sapphire (Al2O3), substitutional Fe impurity at the Al site (Fe_Al), charge 0, spin 5/2, about C3 symmetry, nucleus: O with 3 Al at 1.85 to 1.97 Å and 1 Fe at 2.07 Å, 2.07 Å from the atom with the most spin, mean of 3 alike
functional: PBEsol on HSE06 geometries
isotropic ¹⁷O hyperfine coupling a: -10.0 MHz
axial ¹⁷O hyperfine coupling b (A∥ = a + 2b): -3.31 MHz
quadrupole coupling eQVzz/h of ¹⁷O: 2.25 MHz
net spin on the atom (in its Voronoi cell): 0.108 electrons

monoclinic HfO2 (P21/c), Fe on Hf's site, charge -2, spin 2, about C1 symmetry, nucleus: O with 3 Hf at 2.09 to 2.15 Å, 2.45 Å from the atom with the most spin
functional: r2SCAN on HSE06 geometries
remark: in a test radical the isotropic part was over 25% off the all-electron value
isotropic ¹⁷O hyperfine coupling a: -5.82 MHz
axial ¹⁷O hyperfine coupling b (A∥ = a + 2b): -1.52 MHz

HfZrO4 (Pc), Cu on Hf's site, polar orthorhombic phase, Hf and Zr in alternate (001) planes, charge -2, spin 1/2, about C1 symmetry, nucleus: O with 1 Cu at 2.11 Å, 2 Zr at 2.13 to 2.23 Å and 1 Hf at 2.21 Å, 2.11 Å from the atom with the most spin
functional: r2SCAN on HSE06 geometries
remark: in a test radical the isotropic part was over 25% off the all-electron value
isotropic ¹⁷O hyperfine coupling a: -35.2 MHz
axial ¹⁷O hyperfine coupling b (A∥ = a + 2b): -10.6 MHz

InGaZnO4 (P2/m), Si on Ga's site next to a vacancy of Ga, Ga and Zn ordered in rows, charge -1, spin 1/2, about C1 symmetry, nucleus: O with 1 Ga at 1.89 Å and 1 Zn at 2.00 Å, with the most spin
functional: PBEsol on HSE06 geometries
remark: this charge is never the stable one
isotropic ¹⁷O hyperfine coupling a: -20.5 MHz
axial ¹⁷O hyperfine coupling b (A∥ = a + 2b): -74.0 MHz
quadrupole coupling eQVzz/h of ¹⁷O: -7.06 MHz
net spin on the atom (in its Voronoi cell): 0.495 electrons

zircon-type HfSiO4, Si vacancy (V_Si), charge -2, spin 1, about C2 symmetry, nucleus: O with 2 Hf at 2.05 to 2.13 Å and 1 O at 2.22 Å, with the most spin, mean of 2 alike
functional: DD-PBE0 on HSE06 geometries
remark: this charge is never the stable one
isotropic ¹⁷O hyperfine coupling a: -33.2 MHz
axial ¹⁷O hyperfine coupling b (A∥ = a + 2b): -65.5 MHz
quadrupole coupling eQVzz/h of ¹⁷O: -14.8 MHz
net spin on the atom (in its Voronoi cell): 0.875 electrons

alpha-quartz SiO2 (P3221), Hf on Si's site next to a vacancy of O, charge -1, spin 1/2, about C1 symmetry, nucleus: O with 2 Si at 1.59 to 1.68 Å, 3.87 Å from the atom with the most spin
functional: HSE
remark: a lower, rearranged state exists
isotropic ¹⁷O hyperfine coupling a: -9.35 MHz
axial ¹⁷O hyperfine coupling b (A∥ = a + 2b): -2.63 MHz
quadrupole coupling eQVzz/h of ¹⁷O: -4.87 MHz
field-gradient asymmetry η: 0.35
net spin on the atom (in its Voronoi cell): 0.023 electrons
net s spin on the atom (in its PAW sphere): 0.001 electrons

MgO, oxygen–magnesium divacancy (V_O–V_Mg), charge +1, spin 1/2, about C4v symmetry, nucleus: O with 6 Mg at 2.08 to 2.14 Å, 2.95 Å from the atom with the most spin, mean of 4 alike
functional: r2SCAN on HSE06 geometries
remark: in a test radical the isotropic part was over 25% off the all-electron value
isotropic ¹⁷O hyperfine coupling a: -4.07 MHz
axial ¹⁷O hyperfine coupling b (A∥ = a + 2b): -6.23 MHz

ZnO, vacancy–N complex (V_O–N_O), charge 0, spin 1/2, about Cs symmetry, nucleus: O with 4 Zn at 1.95 to 1.99 Å, 1.95 Å from the atom with the most spin, mean of 2 alike
functional: PBEsol on HSE06 geometries
remark: this charge is never the stable one
isotropic ¹⁷O hyperfine coupling a: -21.6 MHz
axial ¹⁷O hyperfine coupling b (A∥ = a + 2b): -3.68 MHz
quadrupole coupling eQVzz/h of ¹⁷O: -0.80 MHz
net spin on the atom (in its Voronoi cell): 0.027 electrons

monoclinic ZrO2, substitutional C impurity at the O site (C_O), charge -1, spin 1/2, on the O site with 4 Zr at a mean 2.21 Å, about C1 symmetry, nucleus: O with 4 Zr at 2.14 to 2.28 Å, 2.68 Å from the atom with the most spin
functional: DD-PBE0 on HSE06 geometries
remark: this charge is never the stable one
isotropic ¹⁷O hyperfine coupling a: -5.82 MHz
axial ¹⁷O hyperfine coupling b (A∥ = a + 2b): -4.37 MHz
quadrupole coupling eQVzz/h of ¹⁷O: -0.79 MHz
net spin on the atom (in its Voronoi cell): 0.025 electrons

bixbyite Y2O3, O vacancy (V_O), charge +1, spin 1/2, about C1 symmetry, nucleus: O with 4 Y at 2.24 to 2.34 Å, 4.54 Å from the atom with the most spin
functional: DD-PBE0 on HSE06 geometries
isotropic ¹⁷O hyperfine coupling a: -8.20 MHz
axial ¹⁷O hyperfine coupling b (A∥ = a + 2b): -2.26 MHz
quadrupole coupling eQVzz/h of ¹⁷O: 0.64 MHz
net spin on the atom (in its Voronoi cell): 0.033 electrons

cubic In2O3, substitutional Ca impurity at the In site (Ca_In), charge 0, spin 1/2, on the In site with 6 O at a mean 2.18 Å, about C1 symmetry, nucleus: O with 2 In at 2.16 to 2.23 Å and 1 Ca at 2.42 Å, with the most spin
functional: r2SCAN on HSE06 geometries
remark: a lower, rearranged state exists; in a test radical the isotropic part was over 25% off the all-electron value
isotropic ¹⁷O hyperfine coupling a: -75.6 MHz
axial ¹⁷O hyperfine coupling b (A∥ = a + 2b): -97.6 MHz

anatase TiO2 (I41/amd), vacancy of Ti, charge -1, spin 1/2, about Cs symmetry, nucleus: O with 1 O at 1.31 Å and 2 Ti at 2.01 to 2.23 Å, 1.31 Å from the atom with the most spin
functional: PBEsol on HSE06 geometries
remark: this charge is never the stable one; the state is in doubt
isotropic ¹⁷O hyperfine coupling a: -18.0 MHz
axial ¹⁷O hyperfine coupling b (A∥ = a + 2b): -72.1 MHz
quadrupole coupling eQVzz/h of ¹⁷O: -12.2 MHz
net spin on the atom (in its Voronoi cell): 0.419 electrons